Computed values

trigonal PbMnWO<sub>6</sub> (space group P312) (↑↑↓↓ spin order) was studied in GGA-PBEsol, where its average nearest-neighbor distance equals 1.966 Å. Within r²SCAN, hexagonal HfIrSi (space group P-62m) (in the TiIrSi lattice) is found to have an average nearest-neighbor distance of 2.498 Å and a mean bond length between the Hf site and its 15 nearest neighbours of 2.930 Å. rhombohedral ScHI<sub>2</sub> (space group R3m) (under +4.5% shear between [1-100] and [0001]) was studied in HSE06+D3, where its average nearest-neighbor distance equals 2.575 Å, its minimum distance from I to its nearest neighbors equals 2.962 Å and its maximum first-shell bond length around iodine equals 2.970 Å. Mo2WIn3O12 (space group C2/m) (on the lattice of Mo2WAl3O12) was studied in r²SCAN, where its average nearest-neighbor distance equals 1.855 Å and its mean bond length between the In site and its 6 nearest neighbours equals 1.987 Å.